We ran r2SCAN+rVV10 on klockmannite copper(II) selenide (space group P63/mmc) and found that its magnetic moment per atom is 0.00 μ_B/atom.